[PET-OMat-S (machine-learned potential)] Sc2Ni2Zn (#71): formation enthalpy = -0.50 eV/atom
[DFT-HSE06] Ag7Mg (#69): bulk modulus B_0 = 82 GPa
[DFT-PBEsol] In2Al4PSb5 (Cm), -3.6% biaxial strain in the (001) plane: calculated E_g = 0.30 eV
[DFT-HSE06] WSnS4 (#8), on the lattice of WSnSe4: mean density of states in a window of roughly ±0.2 eV centred on E_F = 0.189 states/eV per atom
[DFT-PBEsol] dichromium carbide (#140): mean density of states in a window of roughly ±0.2 eV centred on E_F = 0.873 states/eV per atom
[DFT-r2SCAN] Y2CoNi4Si3 (#115), -1% uniaxial strain along [100]: mean density of states in a window of roughly ±0.2 eV centred on E_F = 0.623 states/eV per atom, spin polarization near E_F = -10.85 %, largest atomic spin magnetic moment = 1.925 μB, energy relative to the unstrained structure = 0.938 meV/atom, axial stress under uniaxial loading (tensile positive) = -1.882 GPa
[PET-OMat-S (machine-learned potential)] NiAl2 (#225), on the lattice of PdAl2: bulk modulus B_0 = 60 GPa
[DFT-r2SCAN] TaCoPd6 (#187): atomic volume = 14.7 Å³/atom
[DFT-HSE06] AlB2N2P (#156), at 4 GPa: calculated E_g = 0.90 eV
[DFT (LDA)] HfTiW2Si4 (#47): mean density of states in a window of roughly ±0.2 eV centred on E_F = 0.554 states/eV per atom
[DFT-HSE06] Hf11Mo (#71): atomic volume = 22.1 Å³/atom
[DFT-r2SCAN] Ga8AsP3Sb4 (#5): average of the 4 shortest interatomic distances from the Ga site = 2.521 Å
[PBEsol+DMFT] C12H12Br4CuN2 (#2), -0.8% biaxial strain in the (100) plane: maximum PM-phase persistent d-shell moment = 0.242 μB, max. instantaneous d moment = 0.563 μB
[PET-OMat-S (machine-learned potential)] LaGa3 (#139): atomic volume = 22.2 Å³/atom
[DFT-PBEsol] Cr5Ni3 (#65) (remark: without LO-TO splitting): highest optical phonon frequency at Γ = 317 cm^-1
[TPSS] Ta2WMoN4 (#156): calculated E_g = 0.00 eV